Simulation summary

* Al4CoLa (Cmcm): PBEsol+DMFT long-time d-shell moment in the paramagnet (maximum over sites) 0.053 μ_B, max. d-shell μ_inst 1.329 μ_B, m*/m_band 1.128
* Ni3Bi (I4/mmm): PBEsol+DMFT long-time d-shell moment in the paramagnet (maximum over sites) 0.122 μ_B, max. d-shell μ_inst 0.964 μ_B, m*/m_band 1.567
* CNb (Immm): PBEsol+DMFT long-time d-shell moment in the paramagnet (maximum over sites) 0.053 μ_B, max. d-shell μ_inst 1.653 μ_B, m*/m_band 1.057
* S8Sn3V (P3m1): PBEsol+DMFT long-time d-shell moment in the paramagnet (maximum over sites) 1.023 μ_B, max. d-shell μ_inst 1.923 μ_B, m*/m_band 1.960